When Al5 Cu1 Ti1 (No. 123) is calculated with DFT-HSE06, the formation energy is -0.23 eV per atom.
When Zr2GaC (R3m) is calculated with N12, the formation energy is -0.78 eV per atom.
We ran DFT-PBEsol on C1 Ga4 N2 O1 (No. 121) and found that its formation energy is -0.60 eV per atom.
When Cu1 Rh1 Zn4 (No. 139) is calculated with MACE-MPA-0 (machine-learned potential), the formation energy is -0.21 eV per atom.